Simulation summary

[HISS] PbSn5Se6 [C2/m], [001], [010] shear strain component = +3.6%: energy relative to the unstrained cell = 2.938 meV/atom, shear stress = 0.448 GPa
[PET-OMAD-S (machine-learned potential)] HgZn5S4Te2 [R3], [11-20], [0001] shear strain component = +3%: energy relative to the unstrained cell = 1.350 meV/atom, shear stress = 0.632 GPa
[MACE-MPA-0 (machine-learned potential)] Sr4SnTe5 [I4/mmm], +1.5% strain along [001], no Poisson relaxation: energy relative to the unstrained cell = 2.110 meV/atom, uniaxial stress, positive in tension = 1.183 GPa
[MACE-MPA-0 (machine-learned potential)] CsRbNa2Ti2O6 [Amm2], under uniaxial strain of +3.6% in the [100] direction: energy relative to the unstrained cell = 11.27 meV/atom, uniaxial stress, positive in tension = 6.123 GPa
[r2SCANh] Sn6Si3Ge [R3m], under uniaxial strain of -0.5% in the [11-20] direction: energy relative to the unstrained cell = 0.257 meV/atom, uniaxial stress, positive in tension = -0.561 GPa
[PBEsol] Mg2Cd3SeTe4 [R3m], +0.8% biaxial strain parallel to (10-10): energy relative to the unstrained cell = 0.757 meV/atom, mean in-plane stress, positive in tension = 0.466 GPa
[r2SCAN] InGa3Sb3As [Pmm2], under uniaxial strain of +0.75% in the [100] direction: energy relative to the unstrained cell = 0.416 meV/atom, uniaxial stress, positive in tension = 0.612 GPa
[r2SCAN] Mg3TaN3 [Cmcm], -2% biaxial strain parallel to (100): energy relative to the unstrained cell = 4.377 meV/atom, mean in-plane stress, positive in tension = -2.743 GPa
[PBEsol] Lu2C3N6 [R-3c], +1.6% strain along [1-100], no Poisson relaxation: energy relative to the unstrained cell = 1.034 meV/atom, uniaxial stress, positive in tension = 1.372 GPa
[r2SCAN] LaY3Pd4O10 [Pm], +2.4% biaxial strain in the (001) plane, other dimensions held: energy relative to the unstrained cell = 16.33 meV/atom, mean in-plane stress, positive in tension = 7.963 GPa
[LDA] CsSnH [Ama2], +2.25% shear strain between [010] and [100]: energy relative to the unstrained cell = 0.125 meV/atom, shear stress = 0.059 GPa
[LDA] ScInN2 [R3m], -1.5% biaxial strain parallel to (0001): energy relative to the unstrained cell = 5.844 meV/atom, mean in-plane stress, positive in tension = -4.345 GPa
[PBEsol] ZnO2 [Pa-3], -4.5% biaxial strain in the (001) plane (remark: doubtful: two programs disagree under PBEsol): energy relative to the unstrained cell = 37.22 meV/atom
[PET-MAD-S 1.6 (machine-learned potential)] GaAlAs2 [P3m1], +0.5% biaxial strain in the (0001) plane: energy relative to the unstrained cell = 0.562 meV/atom, mean in-plane stress, positive in tension = 0.780 GPa
[r2SCAN] AlPbO3 [P-31m], under uniaxial strain of -0.5% in the [11-20] direction: energy relative to the unstrained cell = 0.205 meV/atom, uniaxial stress, positive in tension = -0.874 GPa
[PET-OMat-S (machine-learned potential)] NbAs2 [C2/m], -3% biaxial strain in the (100) plane: energy relative to the unstrained cell = 21.86 meV/atom, mean in-plane stress, positive in tension = -6.516 GPa
[PBEsol+D3(BJ)] Mg2Si [Fm-3m], +3% biaxial strain parallel to (110): energy relative to the unstrained cell = 15.35 meV/atom, mean in-plane stress, positive in tension = 3.806 GPa
[PET-OMAD-S (machine-learned potential)] BeHgZnS3 [Imm2], -0.75% biaxial strain in the (100) plane: energy relative to the unstrained cell = 0.949 meV/atom, mean in-plane stress, positive in tension = -1.045 GPa
[r2SCAN] MgCu2In2S5 [Cm], +4.5% biaxial strain parallel to (010): energy relative to the unstrained cell = 31.61 meV/atom, mean in-plane stress, positive in tension = 5.037 GPa
[SevenNet-l3i5 (machine-learned potential)] H2CdO2 [Cm], +3% biaxial strain in the (001) plane: energy relative to the unstrained cell = 3.555 meV/atom, mean in-plane stress, positive in tension = 1.709 GPa
[r2SCAN+rVV10] InGa2AlSb4 [P-42m], (001) in-plane biaxial strain of +2%, no out-of-plane cell relaxation: energy relative to the unstrained cell = 8.443 meV/atom, mean in-plane stress, positive in tension = 2.149 GPa
[PBEsol] Cs4AuHCl2 [P2/m], +1.5% uniaxial strain along [010], other dimensions held: energy relative to the unstrained cell = 0.519 meV/atom, uniaxial stress, positive in tension = 0.272 GPa
[LDA] CsBrF6 [R-3m], (11-20) in-plane biaxial strain of +2.25%, no out-of-plane cell relaxation: energy relative to the unstrained cell = 2.767 meV/atom, mean in-plane stress, positive in tension = 1.125 GPa
[LDA] delafossite AgAlO2 [R-3m], +2.4% biaxial strain in the (10-10) plane: energy relative to the unstrained cell = 16.22 meV/atom, mean in-plane stress, positive in tension = 9.985 GPa